PBE run on spinel ZnCr₂Se₄, -0.8% uniaxial strain along [111] finished: lattice parameter a = 10.58 Å, theoretical density = 5.448 g/cm^3, average nearest-neighbor distance ⟨dNN⟩ = 2.497 Å, smallest first-neighbour distance of chromium = 2.538 Å, maximum first-shell Cr–neighbour separation r_max = 2.540 Å, mean lateral strain ε_lat = 0.236 % [lab value: unstrained ZnCr2Se4 (cubic, Fd-3m): a = 10.443 Å; unstrained ZnCr2Se4 (spinel, Fd-3m): density 5.55 g/cm³ (X-ray)]
PBE+D3(BJ) run on hexagonal Nb1 S8 V2 W1 (space group P6̄m2), spins ferromagnetic finished: lattice parameter a = 3.185 Å, cell length c = 23.60 Å, theoretical density = 5.087 g/cm^3, average nearest-neighbor distance ⟨dNN⟩ = 2.390 Å